Calculated properties

| Crystal | Space group | Theory | Result |
|---|---|---|---|
| V2HfBaO8 | P-3m1, #164 | r2SCAN shifted to the HSE06 gap | RI (long-wavelength limit) 1.92; high-frequency relative permittivity 3.68; RI at 589 nm 1.97; long-wavelength Δn 0.065; birefringence (λ = 589 nm) 0.065; Abbe coefficient 26 |
| Hf2Si (dihafnium silicide) | P63/mmc, #194 | DFT (r2SCAN) | ρλ product along the least favorable axis 50.7 ×10⁻¹⁶ Ω m² |
| Nb2MoB6 | P6/mmm | DFT (r2SCAN) | EFG V_zz (Nb) 4.95 ×10²¹ V/m²; asymmetry parameter η of the Nb EFG tensor 0.01; absolute value of the nuclear quadrupole coupling constant of niobium 38.3 MHz; highest pure quadrupole resonance frequency of niobium 6.39 MHz; EFG V_zz (Mo) 1.80 ×10²¹ V/m²; asymmetry parameter η of the Mo EFG tensor 0.08 |
| Hf3Zr3CoGa2 | P-62m | DFT (r2SCAN) | ⟨μ_spin(Co)⟩ including induced moments 0.99 μ_B |
| MoTa2Si6 | C222, #21 | DFT (r2SCAN) | 5d-projected local density of states at the Fermi level per eV per tantalum atom 0.57; 4d-projected local density of states at the Fermi level per eV per molybdenum atom 0.54; 3p-projected local density of states at the Fermi level per eV per silicon atom 0.074 |
| Rh3Sn2Sb2 | P21/c | DFT (r2SCAN) | mean net atomic charge of Rh from Bader analysis -0.69 e; mean net atomic charge of Sn from Bader analysis 0.64 e; mean net atomic charge of Sb from Bader analysis 0.40 e |
| Rh2MnSc | P4/mmm, #123 | DFT (r2SCAN) | K_0 159 GPa |
| TiHfSb | Pnma, #62 | DFT (r2SCAN) | average volume per atom 20.2 Å^3/atom |
| Pd8Mn2S | P4/mmm, #123 | DFT (r2SCAN) | ε_1 at 633 nm -1.6; ε_2 at 633 nm 21 |
| Co3Mg2O8 | P63mc, #186 | r2SCAN+U | elastic stiffness C11 319 GPa; elastic stiffness C12 130 GPa; elastic stiffness C13 105 GPa; elastic stiffness C33 209 GPa; elastic stiffness C44 53.5 GPa |
| RhNiNa2O4 | P2/m, #10 | r2SCAN+U | mean net atomic charge of Na from Bader analysis 0.87 e; mean net atomic charge of Ni from Bader analysis 1.31 e; mean net atomic charge of Rh from Bader analysis 1.50 e; mean net atomic charge of O from Bader analysis -1.13 e |
| MnP-type RhSb | - | DFT (r2SCAN) | ρλ product along the least favorable axis 22.7 ×10⁻¹⁶ Ω m² |